- VBa2PO7 (space group Cm), Vac(O)× defect (site 1 of 5), 33-atom supercell: HSE06 mean outward relaxation of the nearest neighbours around the defect 0.296 angstrom, largest atomic shift in the host crystal 0.314 angstrom
- V3Cr3Mn2 (space group Pmmm), neutral V vacancy (site 2 of 3), 32-atom cell: r2SCAN mean outward relaxation of the nearest neighbours around the defect -0.030 angstrom, largest atomic shift in the host crystal 0.051 angstrom
- Hg3Cd3S4Se2 (space group P3m1), V(Cd)× defect (next to 3 S and 1 Se), 36-atom supercell: r2SCAN mean outward relaxation of the nearest neighbours around the defect -0.095 angstrom, largest atomic shift in the host crystal 0.269 angstrom
- AlGa3Y4 (space group Pmm2), V(Y)× defect (next to 2 Al and 5 Ga), 32-atom supercell: r2SCAN mean outward relaxation of the nearest neighbours around the defect 0.046 angstrom, largest atomic shift in the host crystal 0.187 angstrom